Calculated properties

| crystal | case | functional | remark | result |
|---|---|---|---|---|
| near-interface oxygen vacancy in a-Al₂O₃/a-InGaZn₄O₇ | distance to interface 2 = 3.0 Å, in a-Al₂O₃, Al coordination number 3, E_F − E_VBM(a-InGaZn₄O₇) = 0, μ from the O₂ molecule | r²SCAN | one site in one model; includes a wider rearrangement of the stack; not converged with the cell's size; a lower structure may be missing; not checked against measurements | formation energy (charge +2) 2.14 eV |
| near-interface H interstitial in nitrided SiO₂/4H-SiC on the polar faces | 3.5 Å into the amorphous SiO2 from interface 1, the Si face, (0001), of 4H-SiC against nitrided SiO2, bonded to 1 C at charge +1, bonded to 1 Si at charge -1, Fermi level at the VBM of 4H-SiC, against H2 molecules | HISS | one site in one model; not checked against measurements | formation energy (charge 0) 2.29 eV |
| adsorbed MoO(H₂O)N on β-phase Mo₂N(001) with a mixed Mo–N termination | - | rev-vdW-DF2 | this method missed its lab check | formation energy (against Mo(s), NH3(g), H2O(g) and H2(g)) -1.40 eV |
| surface-bound CCCCC on silicon-terminated TaSi₂(101̄2) | - | rev-vdW-DF2 | this method missed its lab check | formation energy (against CH4(g) and H2(g)) 7.83 eV |
| CH3CH2O adsorbed on Ir(111) precovered with 11.6 F per nm² | 1.03 nm² cell | r2SCAN+rVV10//rev-vdW-DF2 | the same calculation in rev-vdW-DF2 missed its lab check on clean surfaces | formation energy (against CH4(g), H2O(g) and H2(g)) 0.67 eV; change in adsorption energy from the clean surface (positive if weaker) -0.81 eV |
| BHF adsorbate on Rh(111) | - | r2SCAN+rVV10//rev-vdW-DF2 | the same calculation in rev-vdW-DF2 missed its lab check; some starts fell apart, so it may be short-lived; the slab's lower magnetic state isn't used | formation energy (against BH3(g), HF(g) and H2(g)) -2.36 eV |
| Ta(NH)Cl₄ adsorbed on the N-terminated (101̄1) surface of ε-TaN | - | optB88-vdW//rev-vdW-DF2 | the same calculation in rev-vdW-DF2 missed its lab check; a bond is so stretched that an adsorbate may be little more than its pieces; some starts fell apart, so it may be short-lived | formation energy (against Ta(s), HCl(g), NH3(g) and H2(g)) -8.89 eV |
| Ti(CH3)Cp2 adsorbed on Al-terminated Al3Ti(110) | - | RPBE//rev-vdW-DF2 | the same calculation in rev-vdW-DF2 missed its lab check | formation energy (against Ti(s), CH4(g) and H2(g)) 12.81 eV |
| NiF adsorbed on Ni-terminated δ-Ni2Si(100) (axes b < a < c) | - | optB88-vdW//rev-vdW-DF2 | the same calculation in rev-vdW-DF2 missed its lab check | formation energy (against Ni(s), HF(g) and H2(g)) -0.21 eV |
| Ru(cyclo[C(CHCH3)CHCHCHCHCH])(chd) adsorbed on Ru(0001) | chd: 1,3-cyclohexadiene | optB88-vdW//rev-vdW-DF2 | the same calculation in rev-vdW-DF2 missed its lab check | formation energy (against Ru(s), CH4(g) and H2(g)) 11.02 eV |
| Ir(C2H4)Cp adsorbed on Si-terminated IrSi(011) (axes b < a < c) | - | optB88-vdW//rev-vdW-DF2 | the same calculation in rev-vdW-DF2 missed its lab check | formation energy (against Ir(s), CH4(g) and H2(g)) 6.84 eV |
| CH₃N(ads) on Si-terminated WSi₂(112), tetragonal phase | - | r2SCAN+rVV10//rev-vdW-DF2 | the same calculation in rev-vdW-DF2 missed its lab check | formation energy (against CH4(g), NH3(g) and H2(g)) 0.36 eV |
| AlH₃Cl adsorbed on IrAl(110) exposing both Al and Ir atoms | - | rev-vdW-DF2 | this method missed its lab check; a bond is so stretched that an adsorbate may be little more than its pieces | formation energy (against Al(s), HCl(g) and H2(g)) -3.79 eV |
| nitrogen-on-oxygen substitutional defect in InGaZnO₄ (amorphous, low density, 5.24 g/cm³) | O site with bonds to Zn (1.86, 1.89 Å) and In (2.05 Å) before defect formation, ε_F at the CBM, μ = ½E(N₂) and ½E(O₂) | r²SCAN | a learned potential made the glass; not checked against measurements, and a related check on crystals missed; one site in one model | formation energy (charge +1) 5.54 eV; formation energy (charge -1) 3.68 eV |
| CH2OH adsorbed on Al-terminated γ-TiAl(110) | - | optB88-vdW//rev-vdW-DF2 | the same calculation in rev-vdW-DF2 missed its lab check | formation energy (against CH4(g), H2O(g) and H2(g)) 0.99 eV |
| cyclo-C(CHCH₃)CHCHCHCHCH adsorption structure on Mo(321) | - | rev-vdW-DF2 | this method missed its lab check | formation energy (against CH4(g) and H2(g)) 4.71 eV |
| CNH₂ adsorbed on TiN(100) exposing both N and Ti atoms | - | rev-vdW-DF2 | this method missed its lab check | formation energy (against CH4(g), NH3(g) and H2(g)) 2.74 eV |
| SiH₃SiH₂ adsorbate on the silicon-terminated (111) face of CoSi₂ already covered by 16.1 additional silicon atoms per square nanometer | supercell area of 1.12 nm² | rev-vdW-DF2 | this method missed its lab check on clean surfaces | formation energy (against SiH4(g) and H2(g)) -0.78 eV |
| H_i point defect near the interface of a-HfO₂ on a-InGaZnO₄ | depth 3.3 Å in a-HfO₂ from interface 2, 1 O bonds at charge +1, 1 Hf + 1 In bonds at charge -1, Fermi level at the a-InGaZnO₄ valence-band maximum, referenced to H₂ molecules | HSE06 | one site in one model; its depth differs with its charge; not checked against measurements | formation energy (charge -1) 4.25 eV |
| Sc(CH₃CH(CH₂)CH₃)Br₂ on Al/Sc-terminated Al₃Sc(111) | - | r2SCAN+rVV10//rev-vdW-DF2 | the same calculation in rev-vdW-DF2 missed its lab check | formation energy (against Sc(s), HBr(g), CH4(g) and H2(g)) -3.24 eV |
| substitutional fluorine impurity (F_O) in an amorphous oxide of In and Ga in the atomic ratio 1:5 | O site, originally CN = 3 with r(O–Ga) = 1.84, 1.90, 1.98 Å, E_C − E_F = 0, w.r.t. ½F₂ and ½O₂ | r²SCAN | a learned potential made the glass; not checked against measurements; one site in one model | formation energy (charge +1) -0.44 eV |
| O vacancy near the SiO₂/polar-GaN interfaces | 1.2 Å into the amorphous SiO2 from interface 1, the Ga face, (0001), of GaN against SiO2, at a site bonded to 1 Ga + 1 Si, Fermi level at the VBM of GaN, against O2 molecules | HISS | one site in one model; not checked against measurements | formation energy (charge +2) -0.31 eV; formation energy (charge +1) 2.76 eV; formation energy (charge 0) 5.48 eV |
| single oxygen vacancy near the interface between (100)-oriented orthorhombic Hf₀.₅Zr₀.₅O₂ and the amorphous SiO₂ beneath it | 2.1 Å into the amorphous SiO2 from interface 2, at a site bonded to 2 Si, Fermi level at the VBM of orthorhombic Hf0.5Zr0.5O2, against O2 molecules | r²SCAN | one site in one model; not converged with the cell's size; not checked against measurements | formation energy (charge +2) 3.94 eV |
| Al(N(CH3)2)(acac) adsorbed on Al/Co-terminated CoAl(110) | acac: acetylacetonate | optB88-vdW//rev-vdW-DF2 | the same calculation in rev-vdW-DF2 missed its lab check | formation energy (against Al(s), CH4(g), H2O(g), NH3(g) and H2(g)) 2.37 eV |
| surface-bound CH₃CHCHC on silicon-terminated Mo₃Si(110) | - | optB88-vdW//rev-vdW-DF2 | the same calculation in rev-vdW-DF2 missed its lab check | formation energy (against CH4(g) and H2(g)) 3.47 eV |
| cyclo[C(CH₃)(SiCl₂)CHCHCHCH] on Si-terminated PtSi(011) (axes b < a < c) | - | optB88-vdW//rev-vdW-DF2 | the same calculation in rev-vdW-DF2 missed its lab check | formation energy (against CH4(g), SiH4(g), HCl(g) and H2(g)) 2.26 eV |
| interstitial N₂ molecule in In₂O₃ (amorphous) | adjacent to a void, where the charge 0 state is an N₂ molecule with no metal bound to either N, Fermi energy at the conduction band edge, relative to gaseous N₂ | DD-PBE0 | a learned potential made the glass; not checked against measurements; without dispersion; one site in one model | formation energy (charge 0) 1.52 eV |
| interstitial F in non-crystalline In-Ga oxide of metal ratio In:Ga = 1:1 | site of a twofold-coordinated fluoride anion at charge -1, F–Ga distances of 1.99 and 2.07 Å, Fermi energy at the conduction band edge, with respect to ½F₂ | r²SCAN | a learned potential made the glass; not checked against measurements; one site in one model | formation energy (charge -1) -3.25 eV |
| interstitial Cl in non-crystalline Ga-Zn oxide of metal ratio Ga:Zn = 1:2 | site where it sits as a chloride ion in charge state -1, Cl bonded to Ga at 2.44 Å and Zn at 2.77 Å, E_F at the CBM, relative to ½Cl₂ | HSE06 (relaxed in HSE06) | a learned potential made the glass; not checked against measurements; one site in one model | formation energy (charge -1) -1.39 eV |
| interstitial Cl in amorphous In-Ga-Zn-O with an In:Ga:Zn atomic ratio of 5:1:6 | at a site where it rests at charge -1 as a chloride ion, with Cl bonded to Zn at 2.42 Å, Ga at 2.69 Å, Zn at 2.75 Å, In at 2.85 Å, Fermi level at the conduction band minimum, against ½Cl2 | DD-PBE0 | a learned potential made the glass; not checked against measurements; one site in one model | formation energy (charge -1) -1.19 eV |
| Ru(cyclo[CCHCHCHCHCH]) adsorbed on Al-terminated RuAl(100) | - | rev-vdW-DF2 | this method missed its lab check | formation energy (against Ru(s), CH4(g) and H2(g)) 6.80 eV |
| Al(CH2CHCH2)(C2H5) adsorbed on Al/Rh-terminated RhAl(110) | - | rev-vdW-DF2 | this method missed its lab check; a bond is so stretched that an adsorbate may be little more than its pieces | formation energy (against Al(s), CH4(g) and H2(g)) 2.32 eV |